First-principles data

Task: estimate the LDA result for tetragonal (P42/nmc) HfO2 with Bi on 12.5% of the cation sites and compensating vacancies on 3.12% of the O sites (stress-free, one quasi-random Hf28Bi4O62 cell) (remark: the same calculation in r2SCAN+rVV10 missed its lab check; the tetragonal cell is distorted, and is tetragonal only on average).
Answer: direction-averaged clamped-strain static permittivity 34.1, ε_min^S (static, smallest principal value) 23.6, ε2^S (static, ε1^S ≤ ε2^S ≤ ε3^S, principal values) 36.5 and largest principal static εr at constant strain 42.2

Task: estimate the LAK on r2SCAN geometries result for an O atom (bonded to 2 In and 1 Ga; to 3 In and 1 Ga without the defect; 2.69 Å from the defect) at an O vacancy holding two H (charge 0; as two H on metals; the missing O was bonded to 2 In and 1 Ga; nearest metals Ga at 1.9 Å, In at 2.3 Å, In at 2.3 Å, In at 3.5 Å and Zn at 4.0 Å) in low-density a-InGaZnO4 model with ρ = 4.75 g·cm⁻³ (remark: such values missed their lab check; a learned potential made the glass).
Answer: ¹⁷O quadrupole coupling C_Q (eQV_zz/h) 3.84 MHz

Task: estimate the transition-state theory on r2SCAN+rVV10 result for the reaction Hf(OiPr)4 → Hf(OiPr)3* + OiPr* (Hf(OiPr)4 = tetraisopropoxohafnium) at a full inhibitor layer of aniline (bound by aniline → C6H6N* + ½ H2; 2.0 per nm²), less one molecule per cell, on pristine W(110) (A = 1.48 nm², P = 10 Pa) (remark: not checked against measurements; an unconfirmed saddle; with estimated vibrations).
Answer: activation energy of the reaction from the adsorbed state, from the local Arrhenius slope at 250 °C 0.89 eV, log₁₀ of the Arrhenius prefactor for the surface reaction starting from the adsorbed state, in s⁻¹, at 250 °C 13.1, log10 of the surface reaction rate constant relative to the adsorbed state, k in s⁻¹, T = 250 °C 4.5, log10(k_rev/s⁻¹) at 250 °C 11.4 and lg(rf / s⁻¹) per site, reverse reaction excluded, T = 250 °C 3.9

Q: What does HSE give for vacant Ga site near the interface of pseudomorphic Al0.5Ga0.5N on GaN(0001) (6.0 Å into Al0.5Ga0.5N from interface 2, the N-polarity (000-1) surface of GaN adjoining Al0.5Ga0.5N, 4 N first neighbours) (remark: one site in one model; the defect moves or rebonds away from this site)?
A: The M_tot (spin) for charge state +2 is 1 Bohr magnetons, the R_min(N-N) across the vacancy (charge +2) is 1.43 angstrom and the maximum on-site spin moment from Hirshfeld partitioning, on N, charge state +2 is 0.59 Bohr magnetons.

Q: What does HSE06 (partly with r2SCAN force constants) + T-matrix and Boltzmann transport give for Se on As's site in cubic BAs (F-43m) (charge +1, no free-carrier scattering, 1e20 defects/cm³) (remark: the same calculation in r2SCAN missed its lab check on dopants that give free carriers)?
A: The κL (300 K, defect mass perturbation only) is 1400 W/m·K and the LTC at 300 K with the defect modelled solely by changes in interatomic force constants is 1010 W/m·K.

Q: What does PBEsol on HSE06 geometries give for a Ti_Si center in orthorhombic Si2N2O (Cmc21) (charge -1, spin 1/2, about C1 symmetry, nucleus: O with 1 Si at 1.59 Å and 1 Ti at 1.84 Å, 1.84 Å from the atom with the most spin)?
A: The ¹⁷O isotropic hyperfine coupling constant is 5.86 MHz, the ¹⁷O anisotropic HFCC A_aniso (A∥ = A_iso + 2A_aniso) is 1.22 MHz, the ¹⁷O nuclear quadrupole coupling e²Qq/h is -2.16 MHz and the atomic spin population (Voronoi partitioning) is 0.013 electrons.

Q: What does HSE06 on r2SCAN geometries give for an O atom (bonded to 1 In, 1 Ga and 1 Zn; 4.00 Å from the defect) at interstitial H (charge -1; as a hydroxyl; nearest metals Zn at 2.4 Å, Zn at 2.5 Å, In at 2.6 Å, In at 2.8 Å and In at 3.0 Å) in amorphous In-Ga-Zn-O (In:Ga:Zn = 2:1:1) (remark: such values missed their lab check; a learned potential made the glass; metals trap two of the electrons, and in HSE06 such forms are almost never as stable as charge +1)?
A: The ¹⁷O quadrupole coupling C_Q (eQV_zz/h) is 4.91 MHz.

Task: estimate the r2SCAN ΔSCF on r2SCAN+rVV10 geometries result for a Cl atom (in Cl3W; bonded to W, and to Ru of the surface) of reacted WCl5 (split into Cl3W (on Al and Ru) and 2 × Cl (on Al and Ru)) on bare RuAl(110) (coverage 1.00 per nm²) (remark: not checked against measurements; other products may be lower).
Answer: Cl 2p3/2 binding energy shift relative to Cl bonded to H in gas-phase HCl (work function of the adsorbate-free surface added) -3.97 eV, initial-state contribution to the Cl 2p3/2 core-level shift relative to Cl bonded to H in gas-phase HCl, with the work function of the adsorbate-free surface added 0.39 eV and final-state term of ΔBE(Cl 2p3/2) vs. Cl bonded to H in gas-phase HCl, after adding the work function Φ of the adsorbate-free surface -4.36 eV

Task: estimate the r²SCAN result for wurtzite Al0.67Sc0.33N with Ge on 6.25% of the cation sites and compensating vacancies on 2.08% of the cation sites (stress-free, one quasi-random Al28Sc16Ge3N48 cell, uniform polarization reversal through the layered hexagonal structure) (remark: not checked against measurements).
Answer: energy barrier for polarization reversal 112.2 meV per formula unit, energy offset of the reversed-polarization state from the starting state, without dopant migration -1.3 meV per formula unit and c-axis spontaneous polarization, half the polarization change on switching 109.4 μC cm⁻²

Task: estimate the ωB97M-V//ωB97X-D3(BJ) result for the gas-phase dissociation MoCp2Br⁻ → MoCpBr + Cp⁻ (remark: not checked against measurements).
Answer: dissociation energy D_0 3.03 eV

Task: estimate the transition-state theory on ωB97M-V//r2SCAN+rVV10 result for the reaction SiMe2(C2H4CF3)(NMe2) → SiMe2(C2H4CF3)* + NMe2* (SiMe2(C2H4CF3)(NMe2) = (dimethylamino)dimethyl(3,3,3-trifluoropropyl)silane) on non-crystalline Al2O3 with 7.2 surface OH groups per square nanometer (A = 1.11 nm², P = 10 Pa) (remark: r2SCAN+rVV10 missed its lab check on sticking probabilities; crowded by its periodic images; one patch of a glass that a learned potential made; other bonds change too; the slab has a lower form; with estimated vibrations).
Answer: log10 of the surface reaction rate constant relative to the adsorbed state, k in s⁻¹, T = 250 °C -3.8

Task: estimate the r2SCAN+rVV10 result for a (0001) slab of AlN in the wurtzite structure between the LaO faces of shorted LaNiO3(001) electrodes (8 cation layers in the film, cubic perovskite-type LaNiO3 strained to the film's in-plane lattice, sharp-interface monodomain model) (remark: not checked against measurements; an electrode reconstructed; a band edge is near the Fermi level in r2SCAN+rVV10, so carriers may spill into the film).
Answer: Ez in the film (+z along the out-of-plane polarization) -25.9 MV/cm

Q: What does LAK on r2SCAN geometries give for a Ga atom (bonded to 4 O; 1.94 Å from the defect) at an O vacancy (charge 0; the missing O was bonded to 3 Ga; nearest metals Ga at 1.4 Å, Ga at 1.7 Å, Ga at 1.9 Å, Zn at 3.5 Å and Zn at 3.5 Å) in amorphous In-Ga-Zn-O (In:Ga:Zn = 1:3:2) (remark: such values missed their lab check; a learned potential made the glass)?
A: The ⁷¹Ga C_Q is 28.0 MHz.

Task: estimate the rev-vdW-DF2 result for a coherent epitaxial Ta layer on the clean WC(0001) surface with W as the outermost substrate layer (remark: the same calculation in r2SCAN+rVV10 missed its lab check on wetting).
Answer: wetting energy per atom for monolayer 1 (relative to unstrained bulk metal, negative if wetting is favorable) -0.07 eV, incremental formation energy per atom of layer 2 vs. unstrained bulk metal 0.06 eV, incremental formation energy per atom of layer 3 vs. unstrained bulk metal 0.10 eV, Δγ = (EML/sub − E_sub − N E_bulk)/A -0.16 J/m2 and per-atom atomization energy of the first adsorbed monolayer, to free atoms and the bare substrate 8.33 eV

Q: What does HISS + transition-state theory with a kT/h prefactor give for regular network Hf-O bond near the interface of a-In2O3 with an a-HfO2 overlayer (1.5 Å into the amorphous HfO2 from interface 2, total charge 0, reaction: among the atoms of Hf-O + H2, a step that breaks In-O, In-O, In-O, In-O, In-O, O-Hf and H-H and forms In-O, In-O, In-O, In-O, In-O, In-O, In-O, O-H and O-H) (remark: one path at one site in one model; a more direct path may be much lower; an end point may not be fully relaxed; may include a change elsewhere in the stack; more than one step, with one saddle converged; not checked against measurements)?
A: The log10 of the ZPE-corrected forward rate constant in s⁻¹ at 125 °C is -3.7 and the log10 of the ZPE-corrected forward rate constant in s⁻¹ at 400 °C is 3.3.

Task: estimate the B2GP-PLYP-D3(BJ)//ωB97X-D3(BJ) result for the gas-phase dissociative ionization e⁻ + BMeI2 → BMeI + I⁺ + 2 e⁻ (remark: not checked against measurements).
Answer: thermochemical threshold Eth(0 K) 13.76 eV

Task: estimate the transition-state theory on optB88-vdW//r2SCAN+rVV10 result for the reaction N-H* + Hf(MeCp)2Me(OMe) → N-Hf(MeCp)2(OMe)* + CH4 (Hf(MeCp)2Me(OMe) = methoxo(methyl)bis(methylcyclopentadienyl)hafnium) on NH2/NH3-terminated AlN(0001), with NH2 on 3/4 and NH3 on 1/4 of the topmost Al atoms (A = 1.00 nm², P = 10 Pa) (remark: r2SCAN+rVV10 missed its lab check on sticking probabilities; an approximate top, which may be no true saddle; the polar slab has an unscreened field; the saddle may be that of another motion).
Answer: lg(r_net / s⁻¹) per site, competing pathways excluded, T = 150 °C -15.9, lg(r_net / s⁻¹) per site, competing pathways excluded, T = 250 °C -13.5, lg(r_net / s⁻¹) per site, competing pathways excluded, T = 350 °C -11.7 and lg(r_net / s⁻¹) per site, competing pathways excluded, T = 450 °C -10.5

Task: estimate the LAK on r2SCAN geometries result for an In atom (neighbours O at 2.04, 2.21, 2.21, 2.23 and 2.29 Å; H at 1.90 Å; nearest metal In at 3.02 Å; 1.9 Å from the defect) at an O vacancy holding one H (charge 0; as H on metal; the missing O was bonded to 3 In; nearest metals In at 1.9 Å, In at 2.1 Å, In at 2.5 Å, Zn at 2.6 Å and In at 3.6 Å) in amorphous In-Ga-Zn-O (In:Ga:Zn = 3:1:1) (remark: not checked against measurements; a learned potential made the glass; the isotropic part lacks core polarization; this form is never the stable one in HSE06).
Answer: Fermi contact term for ¹¹⁵In 158 MHz, smallest-magnitude eigenvalue of the In-115 hyperfine matrix 146 MHz, intermediate-magnitude principal value of the ¹¹⁵In hyperfine tensor 147 MHz and ¹¹⁵In HFCC (largest-magnitude principal component) 180 MHz

Task: estimate the a collision-limit estimate on r2SCAN-D4//PBE0-D3(BJ) result for the gas-phase reaction YCp2Ph → YCp2 + Ph (remark: not checked against measurements).
Answer: log10 k∞ (s⁻¹), upper bound, 200 °C -16.4, log10 k∞ (s⁻¹), upper bound, 300 °C -10.2 and log10 k∞ (s⁻¹), upper bound, 400 °C -5.8

Task: estimate the r2SCAN+rVV10 on rescaled r2SCAN geometries result for O trapped at a vacancy of Ti in TiSi (Pnma) (remark: not checked against measurements).
Answer: log10 of the vacancy concentration per host atom required to trap 50% of the O at 100 °C -14.6, log10 of the vacancy concentration per host atom required to trap 50% of the O at 400 °C -8.3 and log10 of the vacancy concentration per host atom required to trap 50% of the O at 800 °C -5.4

Q: What does LDA give for wurtzite AlN with substitutional Hf (8.33% of cations) and substitutional C (8.33% of anions) (stress-free, single Al44Hf4C4N44 special quasirandom structure, collective polarization reversal through the hexagonal-BN-like intermediate) (remark: not checked against measurements)?
A: The energy barrier for polarization reversal is 157.4 meV per formula unit, the energy offset of the reversed-polarization state from the starting state, without dopant migration is 18.4 meV per formula unit and the c-axis spontaneous polarization, half the polarization change on switching is 124.1 μC cm⁻².

Q: What does harmonic transition-state theory on RPBE//rev-vdW-DF2 give for the reaction CH2C(CH2)CH2O* + O* → CH2C(CH)CH2O* + OH* on Ru(10-15)?
A: The log10 of the forward rate coefficient in s⁻¹ per surface site at 200 °C, for unit coverages of the reactants is -7.4, the log10 of the forward rate coefficient in s⁻¹ per surface site at 300 °C, for unit coverages of the reactants is -3.9, the log10 of the forward rate coefficient in s⁻¹ per surface site at 400 °C, for unit coverages of the reactants is -1.3 and the base-10 logarithm of the per-site reverse rate constant in s⁻¹ at 300 °C and unit coverages is 1.1.

Q: What does ωB97M-V/SMD//B3LYP-D4 give for the second transition state in the aqueous cleavage of the Si-O bond of Si(OSiH3)2(OH)-OSiH3 (a cluster model of SiO2) by HO2⁻ (keeping its O-O bond) (3 further explicit waters, etchant at 1 mol/L, associative path; at this point: Si-O breaks)?
A: The bond order (Wiberg) of the Si–O linkage to the departing fragment is 0.18, the central Si atomic charge (IAO) is 1.88 e and the IAO charge q(O) of the leaving atom is -1.02 e.

Task: estimate the r²SCAN result for an interstitial Al atom in normal-density a-SiO2 generated by bond switching (charge state +1, averaged over the lowest-energy site in each cell) (remark: this method missed its lab check; the glass is a bond-switching model).
Answer: separation of the aluminum atom from its closest neighbor 1.67 angstrom

Task: estimate the r²SCAN result for a Li_Ti center in rocksalt TiN (remark: not checked against measurements).
Answer: defect relaxation volume -2.1 Å³, slope of the defect formation energy versus biaxial strain in the (001) plane (tensile positive) 61 meV/% and formation energy change per unit tensile strain under [100] uniaxial stress 25 meV/%

Q: What does RPBE//rev-vdW-DF2 give for HF decomposition (HF* → F* + H*) over O-modified Rh(111) with 11.9 O adatoms per nm² (supercell area of 1.01 nm²) (remark: not checked against measurements)?
A: The surface reaction energy ΔE, each adsorbate in its own cell is 0.85 eV.

Q: What does r²SCAN give for F solute at the Σ9(221)[1-10] STGB in fcc Cu (1 solute atom per 0.77 nm²) (remark: not checked against measurements)?
A: The segregation energy to the free surface, referenced to a substitutional solute in bulk Cu, most favourable site on either fracture surface (negative favours segregation) is -2.72 eV.

Task: estimate the rev-vdW-DF2 with HSE06 band edges result for a Mo_i center in 4H-SiC (P63mc) (atoms exchanged with reservoirs of the pure elements) (remark: a lower state may be missing; not checked against measurements).
Answer: midgap formation energy 8.24 eV and preferred defect charge q with the electron chemical potential at mid-gap 1 e

Task: estimate the r²SCAN result for cubic Ge (Fd-3m) (stretched along [100], otherwise unconstrained).
Answer: separation of the neighboring germanium atoms pulled apart most under tensile loading to 0% strain 2.460 angstrom, separation of the neighboring germanium atoms pulled apart most under tensile loading to 1% strain 2.464 angstrom, separation of the neighboring germanium atoms pulled apart most under tensile loading to 2.5% strain 2.471 angstrom, separation of the neighboring germanium atoms pulled apart most under tensile loading to 5% strain 2.483 angstrom, separation of the neighboring germanium atoms pulled apart most under tensile loading to 7.5% strain 2.498 angstrom and separation of the neighboring germanium atoms pulled apart most under tensile loading to 10% strain 2.514 angstrom

Q: What does r2SCAN+rVV10//rev-vdW-DF2 give for Br atom transfer from adsorbed AlH(CH3)Br to the Al-terminated Al3Ti(110) surface, leaving AlH(CH3)* (remark: this method puts whole depositions too far uphill)?
A: The surface reaction energy ΔE, each adsorbate in its own cell is 0.16 eV.

Task: estimate the ωB97X-D3(BJ) result for gaseous GeCl3(OSiH3)⁻ (doublet, anion of: trichloro(siloxy)germane).
Answer: maximum Hirshfeld net spin (α − β) at any one chlorine centre 0.22 and Hirshfeld spin population on the siloxo ligand 0.03

Q: What does r²SCAN give for a peroxide O-O dimer (self-trapped holes, defect charge +2) in amorphous In-Zn-O (1:2 In:Zn) (charge +2, as a peroxide ion, with O bonded to Zn at 2.05 Å, Zn at 2.06 Å, Zn at 2.24 Å, and O bonded to Zn at 1.89 Å, Zn at 2.03 Å) (remark: a learned potential made the glass; the holes would rather be in the valence band)?
A: The d(O–O) is 1.497 angstrom, the highest harmonic frequency from a partial Hessian of the defect atoms only is 832 cm-1 and the ⟨q_Bader⟩ of those O atoms is -0.70 e.